Calculations on natisite-type TiLi2SiO5 (under biaxial strain of +0.75% in the (001) plane) with GGA-PBE yield a calculated band gap of 3.21 eV.